Calculated properties

1. (2×1)-reconstructed Si(100) surface with each dimer atom capped by a single Cl, etch step (*Si)2(*SiCl)SiCl + HCl(g) → (*Si)(*SiCl)SiCl2 + *SiH (HCl breaking the Si-Si back bond; biaxially strained by -2%), 1.14 nm² supercell: transition-state theory on rev-vdW-DF2//r2SCAN+rVV10 (remark: r2SCAN+rVV10 missed its lab check on barriers; a higher saddle may lie on the way; a lower path may exist) log10 of the rate of crossing the barrier in s⁻¹ (from the gas at 1 Torr, per free site, 25 °C) -22.5, log10 of the rate of crossing the barrier in s⁻¹ (from the gas at 1 Torr, per free site, 250 °C) -11.6, log10 of the rate of crossing the barrier in s⁻¹ (from the gas at 1 Torr, per free site, 600 °C) -5.7, log10 of the rate constant of crossing the barrier in s⁻¹ (from the adsorbed state, 25 °C) -16.3
2. OH-covered a-SiO₂ with 4.1 OH nm⁻², reaction O-H* + Si(nPr)Cl3 → O-Si(nPr)Cl2* + HCl (first ligand exchange), surface cell area 1.45 nm²: transition-state theory on HSE06-D3(BJ)//r2SCAN+rVV10 (remark: r2SCAN+rVV10 missed its lab check on barriers; a higher saddle may lie on the way; one patch of a glass that a learned potential made) log10 of the rate of crossing the barrier in s⁻¹ (from the gas at 1 Torr, per free site, 100 °C) -8.2, log10 of the rate of crossing the barrier in s⁻¹ (from the gas at 1 Torr, per free site, 200 °C) -6.7, log10 of the rate of crossing the barrier in s⁻¹ (from the gas at 1 Torr, per free site, 300 °C) -5.8, log10 of the rate of crossing the barrier in s⁻¹ (from the gas at 1 Torr, per free site, 400 °C) -5.1, log10 of the rate constant of crossing the barrier in s⁻¹ (from the adsorbed state, 100 °C) -7.3, log10 of the rate constant of crossing the barrier in s⁻¹ (from the adsorbed state, 200 °C) -3.3